First-principles data

Crystal	Space group	Method	EFG tensor eigenvalue V$_{zz}$ for Zn [×10²¹ V/m²]	Quadrupole asymmetry parameter for zinc	Zn NQCC (absolute value) [MHz]	Highest Zn NQR frequency [MHz]
Sn$_{2}$ZnLa$_{2}$	C2/m	r2SCAN	-0.76	0.91	2.24	0.600